{"compound": "isolated He⁰–Sn⁰ atom pair", "system": "lowest electronic state found, spin-unrestricted", "method": "scalar-relativistic r²SCAN", "net number of unpaired spins at a separation of 2.4 Å": 2, "net number of unpaired spins at a separation of 2.6 Å": 2}